Computed values

Q: What does r2SCAN+rVV10 give for one Ne atom in amorphous Si₃₆O₇₅H₆ cell representing SiO₂ with one OH per six silicon atoms (lowest-energy interstitial site of one cell, centre 2.92 Å from the nearest pristine host atom, shortest contact with the host Ne···O 2.94 Å, static configuration) (remark: the glass is a bond-switching model)?
A: The net Bader charge of the neon atom is -0.02 e, the maximum displacement magnitude among the glass matrix atoms is 0.03 angstrom and the host strain energy is 0.00 eV.

Q: What does PBE0-D3(BJ)//ωB97X-D3(BJ) give for the gas-phase dissociation HCOOMe → O2CH + CH3 (parent molecule: methyl formate) (remark: not checked against measurements)?
A: The bond dissociation energy (BDE) at 0 K is 3.67 eV.

Q: What does optB88-vdW//rev-vdW-DF2 give for SiFI* → SiI* + F* on the Si-terminated C54-TiSi₂(111) surface (remark: not checked against measurements)?
A: The energy change of the surface reaction, each species adsorbed on its own is 0.29 eV.

Task: estimate the HSE06 result for a H interstitial adjacent to an O-site vacancy in hafnium orthosilicate (I4₁/amd) (charge -2, spin 1/2, about C1 symmetry, nucleus: O with 1 Si at 1.62 Å and 2 Hf at 2.09 to 2.27 Å, 2.27 Å from the atom with the most spin).
Answer: isotropic hyperfine interaction with the oxygen-17 nucleus -6.36 MHz, anisotropic ¹⁷O hyperfine coupling constant b (A∥ = a + 2b) -3.84 MHz, ¹⁷O C_Q -3.25 MHz, asymmetry parameter of the electric-field-gradient (EFG) tensor 0.81, site spin magnetisation (Voronoi-cell integration) 0.038 electrons and N_s↑ − N_s↓ in the atom's PAW sphere 0.001 electrons

Task: estimate the HSE06 (relaxed in HSE06) + transition-state theory with r2SCAN prefactors result for H interstitial defect in a low-density amorphous InGaZnO₄ network (5.24 g cm⁻³) (N = 168 atoms, sample 2) (remark: a learned potential made the glass; the activation energy is too high, to judge by measurements).
Answer: defect diffusivity at 100 °C in charge state +1, as log10(D in cm²/s) -16.0, defect diffusivity at 200 °C in charge state +1, as log10(D in cm²/s) -13.2, defect diffusivity at 300 °C in charge state +1, as log10(D in cm²/s) -11.3 and defect diffusivity at 400 °C in charge state +1, as log10(D in cm²/s) -10.0

Task: estimate the r2SCAN-D4//PBE0-D3(BJ) result for the gas-phase reaction SnCl3(SH) → SnCl3 + SH (remark: not checked against measurements).
Answer: bond dissociation enthalpy at 298 K 267.1 kJ mol⁻¹

Task: estimate the r2SCAN ΔSCF result for a Zn atom (with a share of the trapped electrons; neighbours O at 1.95 and 2.11 Å; H at 2.01 Å; nearest metal Ga at 2.39 Å; 1.44 Å from the defect) at an O vacancy holding one H (charge -1; as H on metal; the missing O was bonded to 1 Ga and 3 Zn; nearest metals Zn at 1.4 Å, Zn at 1.9 Å, Zn at 2.0 Å, Ga at 2.3 Å and Zn at 3.3 Å) in a-Ga-Zn-O (cation ratio Ga:Zn = 1:5) (remark: not checked against measurements; a learned potential made the glass; it may ionize in a larger cell; metals trap two of the electrons, and in HSE06 such forms are almost never as stable as charge +1; without the cell's charged background, about 0.2 eV higher per unit of positive charge).
Answer: ΔBE(Zn 2p) relative to the Zn mean in the defect-free film 0.18 eV

Q: What does r2SCAN-D4//ωB97X-D3(BJ) give for the gas-phase dissociative ionization e⁻ + Bi(vinyl)3 → Bi(vinyl)2 + C2H3⁺ + 2 e⁻ (remark: not checked against measurements)?
A: The reaction threshold energy from thermochemistry at 0 K is 10.88 eV.

Task: estimate the RPBE on rescaled rev-vdW-DF2 geometries result for O-doped Pd(100) (one substitutional dopant, site 1.9 Å below the surface) (optimized geometry has O off its nominal site) (remark: the same calculation in rev-vdW-DF2 missed its lab check on pure metals; metastable, as the impurity lies over 1 eV lower away from the site).
Answer: energy to replace one palladium atom with oxygen, using gaseous H₂O minus H₂ as the source and solid palladium as the sink 3.55 eV and seg. energy (ref. like site at depth 3.9 Å, negative favors this site) 0.05 eV

Task: estimate the harmonic transition-state theory on optB88-vdW//rev-vdW-DF2 result for SiCl₂F₂(ads) → SiCl₂F(ads) + F(ads) on Si-terminated TaSi₂(101̄2) (remark: the same calculation in rev-vdW-DF2 missed its lab check on barriers; the saddle is mainly another motion than the bond's breaking).
Answer: log10 k_fwd (s⁻¹) at 200 °C 4.5, log10 k_fwd (s⁻¹) at 300 °C 5.8, log10 k_fwd (s⁻¹) at 400 °C 6.7, common logarithm of the rate constant of the back reaction in s⁻¹ per site, at 300 °C and unit coverages 2.7 and log10 of the reactive sticking probability at 300 °C -6.9

Task: estimate the scalar-relativistic ωB97M-V result for a pair of neutral Ti and Nb atoms in vacuum (lowest-energy electronic solution found, vs. two non-interacting atoms) (remark: not checked against measurements).
Answer: pair interaction energy at an interatomic distance of 2 Å -1.430 eV

Q: What does RPBE on r2SCAN geometries give for Ru substituting for Zr in amorphous Zr₄₁Si₁₁N₄₈ (site-averaged) (remark: not checked against measurements; a learned potential made the glass; some hops don't start from their lowest state; some hops end in hardly any well; some hops differ from the host atom's; sites were chosen for an easy hop of the host's atom)?
A: The excess activation energy of vacancy-mediated hopping over Zr's own (hop barrier difference less vacancy binding) is -0.60 eV.

Task: estimate the HSE06-D3(BJ)//r2SCAN+rVV10 result for the reaction N-H* + MoO2Cl2 → N-MoO2Cl* + HCl at a full inhibitor layer of 1,2-ethanedithiol (bound by ethanedithiol + NH2* → C2H5S2* + NH3; 3.4 per nm²), less one molecule per cell, on amorphous Si₃N₄ with 4.3 NH₂ and 4.3 NH per 100 Å² of surface (1.16 nm² supercell) (remark: not checked against measurements; its edge-sharing tetrahedra may be unusually reactive; one patch of a glass that a learned potential made; the reference layer relaxed to a lower form; the slab has a lower form).
Answer: reaction energy to the adsorbed products, relative to the separated reactants -0.58 eV and reaction energy between isolated reactants and isolated products -0.19 eV

Task: estimate the transition-state theory on r2SCAN+rVV10 (no better than guessing on published processes) result for the initial uptake of tris(dimethylamino)silane after the inhibitor (dimethylamino)trimethylsilane (100 Pa; a full layer wherever it stays) on bare Ru(0001) vs. a-SiO₂ (4.1 OH/nm²) (precursor partial pressure 10 Pa) (remark: this method missed its lab check on sticking probabilities; first steps on ideal surfaces, not a film's selectivity; one patch of a glass that a learned potential made; the slab has a lower form; this approach missed its lab check on selectivity; uptake on Ru(0001) is rough; uptake on SiO2 is rough).
Answer: log10 of the Ru(0001)/SiO₂ uptake rate ratio at 150 °C 16.9 and log10 of the Ru(0001)/SiO₂ uptake rate ratio at 250 °C 13.9

Task: estimate the PBEsol result for Ni4 on θ-TaN(0001) terminated by a full NH layer in place of the next N (most stable configuration found, no reaction with the surface) (remark: the same calculation in r2SCAN+rVV10 missed its lab check; a much lower form may have been missed; rests on an intact structure that is metastable against reacting with the surface; an idealized termination).
Answer: energy cost of splitting off one atom as an isolated adatom 1.04 eV

Task: estimate the r²SCAN result for the Σ = 3 (111̄)_1/(1̄1̄5)_2 asymmetrical [11̄0] tilt boundary in b.c.c. molybdenum.
Answer: minimum Mo–Mo separation 2.48 angstrom

Q: What does r²SCAN give for a C atom occupying an Al lattice site adjacent to a C atom occupying an Al lattice site in sapphire (aluminium oxide) (charge -4, C1 symmetry, local vibrational mode: the 3rd highest of 5, mainly a stretch of O-C) (remark: its lab check passed, but had no case like this)?
A: The Δω_harm (¹²C→¹³C at both defect C atoms) is -23.8 cm⁻¹ and the Δω_harm (¹⁶O → ¹⁸O at an O site 1.36 Å from the defect C) is -18.7 cm⁻¹.

Q: What does PBE0-D3(BJ)//ωB97X-D3(BJ) give for the gas-phase ion-pair formation e⁻ + Ru(allyl)Cl(CO)3 → Ru(allyl)(CO)3⁺ + Cl⁻ + e⁻ (remark: not checked against measurements)?
A: The reaction threshold energy from thermochemistry at 0 K is 6.70 eV.

Task: estimate the r2SCAN+rVV10 result for Hf-substituted anatase TiO₂ (2 Hf on Ti sites per 8 formula units) (one special quasirandom structure, stress-free, space group C2/m, axes of the ideal anatase cell ordered a ≤ b) (remark: not checked against measurements; functionals give different space groups).
Answer: unit cell parameter a 3.822 angstrom, cell length b 3.827 angstrom, unit cell parameter c 9.818 angstrom, V/f.u. 35.90 Å³ and max. cell-angle deviation from 90° 0.1 degrees

Q: What does r2SCAN+rVV10 give for a vacuum-separated ZrO₂ (011) slab containing 6 cation planes and constructed from the non-centrosymmetric orthorhombic structure (space group Pca2_1) (P ∥ c, 1×2 cell, 1 O²⁻ moved (P− face → P+ face) per 76 Å²) (remark: not checked against measurements)?
A: The Δd_1,2/d_bulk (cation layers counted from the positive-polarization face) is -17.7 %, the Δd_2,3/d_bulk (cation layers counted from the positive-polarization face) is 6.4 %, the Δd_3,4/d_bulk (cation layers counted from the positive-polarization face) is -4.5 %, the Δd_4,5/d_bulk (cation layers counted from the positive-polarization face) is 12.1 % and the Δd_5,6/d_bulk (cation layers counted from the positive-polarization face) is -16.7 %.

Task: estimate the ωB97X-D3(BJ) result for gaseous ZnEt(nBu)⁺ (doublet, cation of: butyl(ethyl)zinc).
Answer: charge on the Zn atom from Hirshfeld population analysis (HPA) 0.55 e, Hirshfeld partial charge on the ethyl (Et) ligand 0.10 e, Hirshfeld charge on the butyl ligand 0.35 e, unpaired spin population on zinc from Hirshfeld analysis 0.06, Hirshfeld spin population of the C2H5 ligand 0.34 and Hirshfeld spin population on the butyl ligand 0.60

Q: What does rev-vdW-DF2 give for the reaction Ir(EtCp)(cod)* → Ir(cyclo[CCH2CH2CHCHCH2CH2CH])(EtCp)* + H* on Ir(111) precovered with 1.2 (EtCp) per nm² (1.61 nm² cell, cod: 1,5-cyclooctadiene) (remark: this method missed its lab check on clean surfaces' barriers; it binds differently on the clean surface)?
A: The coverage-induced shift of the transition-state energy from its clean-surface value, both relative to the gas phase is 0.17 eV.

Q: What does HSE06 on r2SCAN+rVV10 geometries give for zb-AlN:Y with Y on 4.17% of cation sites (stress-free, Al₄₆Y₂N₄₈ SQS supercell, one configuration) (remark: not checked against measurements)?
A: The VBO vs. wurtzite phase, anion-site alignment is -0.01 eV and the ΔE_c relative to wurtzite (anion-aligned) is -1.04 eV.

Task: estimate the r2SCAN+rVV10 result for the band of the rock of CH3 bonded to N (mixed with the bend of OH bonded to Si; the 2nd highest in wavenumber of 4 such; one mode per cell) at the reacting site after the step O-H* + O-Hf(C5H5)(NMe2)2* → (O)2Hf(C5H5)(NMe2)* + HNMe2 (earlier: HfCp(NMe2)3 binds at O-H and loses NMe2 as HNMe2) on amorphous SiO₂ with a surface OH density of 4.1 nm⁻² (cell area 1.5 nm²) (remark: such values missed their lab check in r2SCAN+rVV10; one small patch, and a learned potential made the glass; the product may have lower forms).
Answer: harmonic vibrational wavenumber ν̃ 1157 cm⁻¹ and harmonic vibrational frequency upon H-to-D isotopic substitution 928 cm⁻¹

Task: estimate the r2SCAN+rVV10 result for a vacant S site near the interface between a monolayer of MoS₂ and its h-BN overlayer (1.5 Å into the monolayer MoS2 from interface 2, at a site bonded to 3 Mo, Fermi level at the VBM of monolayer MoS2, against orthorhombic S8) (remark: one site in one model; not converged with the cell's size; a broken-symmetry spin state; not checked against measurements).
Answer: ΔE_f, charge state -1 4.41 eV

Task: estimate the r2SCAN with semicore states result for an O atom (bonded to 2 In and 2 Zn at 1.93 to 2.26 Å) in In-Ga-Zn oxide (amorphous, 1:3:6 metal atomic ratio) (defect-free, melt-quenched sample 3) (remark: such values missed their lab check; a learned potential made the glass).
Answer: ¹⁷O QCC (C_Q) -2.71 MHz

Task: estimate the transition-state theory on optB88-vdW//r2SCAN+rVV10 result for the reaction HfCp2Me2 → Hf(C5H5)2Me* + Me* (HfCp2Me2 = bis(cyclopentadienyl)dimethylhafnium) at a full inhibitor layer of aniline (bound by aniline → C6H6N* + ½ H2; 2.0 per nm²) on bare W(110) (1.48 nm² cell, gas at 10 Pa) (remark: not checked against measurements; from a constrained structure, not a true saddle; with estimated vibrations).
Answer: log10 of the forward rate constant from the adsorbed state (s⁻¹) at 250 °C -5.8

Task: estimate the DD-r2SCAN result for a C interstitial in 4H-silicon carbide (spin state with total moment 1 μB for defect charge +1 and 2 μB for defect charge 0) (remark: the spin is unsure; from an extrapolated curve; such barriers missed their lab check, and real ones can be far lower).
Answer: classical barrier for electron capture at charge state +1 (configuration-coordinate diagram) 1.20 eV and classical hole-capture energy barrier from the crossing of the configuration-coordinate curves, initial charge 0 0.93 eV

Task: estimate the binary-encounter-Bethe (BEB) theory on Hartree-Fock orbitals with an ωB97M-V threshold result for gaseous IrCl(PF3) (name: chloro(trifluorophosphine)iridium) (remark: not checked against measurements; its ionization threshold is unsure; Hartree-Fock's electronic state may differ from DFT's).
Answer: total electron ionization cross section at 10 eV 0.0281 Å², total electron ionization cross section at 12 eV 0.439 Å², total electron ionization cross section at 15 eV 1.77 Å², total electron ionization cross section at 20 eV 4.17 Å², total electron ionization cross section at 30 eV 8.15 Å² and total electron ionization cross section at 50 eV 11.9 Å²

Q: What does r²SCAN give for a Ga atom (bonded to 3 O and 1 H; to 4 O without the defect; 1.74 Å from the defect) at an O vacancy holding one H (charge +1; as H on metal; the missing O was bonded to 1 In and 2 Ga; nearest metals Ga at 1.9 Å, Ga at 1.9 Å, In at 2.7 Å, Zn at 3.4 Å and In at 3.5 Å) in In-Ga-Zn oxide (amorphous, 1:3:2 metal atomic ratio) (remark: such values missed their lab check; a learned potential made the glass)?
A: The ⁷¹Ga C_Q is 27.2 MHz and the EFG tensor asymmetry is 0.14.

Q: What does TASK on r2SCAN geometries give for Sb-doped 4H-SiC (P6₃mc, 1.0×10²¹ cm⁻³, 2.08% of Si sites substituted) (periodic supercell, dopant charge state q = 0, h site next to 4 C, undoped r2SCAN cell parameters, site point group 3m, SOC not included) (remark: not checked against measurements; another form is close in energy, and other methods may prefer it)?
A: The height of the Fermi level above the conduction band bottom for rigid-band doping of the pure crystal to the same free-electron density is 0.380 eV and the rigid-band density of states at the Fermi level of the undoped host at the same electron concentration is 6.1e+21 per eV per cm³.

Task: estimate the LDA result for rutile TiO2 with 2 Al for Ti and 1 O vacancy in 16 formula units (lowest arrangement found, (110) film clamped to the lattice of RuO2, space group Cm, the ideal rutile cell's axes a ≤ b) (remark: the same calculation in r2SCAN+rVV10 missed its lab check; the rutile cell can't hold a distortion that may lower it; for one orientation of the dopants; the cell is polar, so this may be a frozen ferroelectric's response; r2SCAN+rVV10 missed a lab check of how strain shifts anatase's soft mode; undoped rutile TiO2 comes out much too soft).
Answer: frequency of the a-polarised soft phonon 98 cm⁻¹, soft-mode frequency along the b axis 98 cm⁻¹, wavenumber of the soft transverse optical phonon polarised along c 102 cm⁻¹, soft-mode share of the a-axis lattice permittivity 0.10, ratio of the soft-mode dielectric strength to the ionic permittivity along b 0.10 and ratio of the soft-mode dielectric strength to the ionic permittivity along c 0.13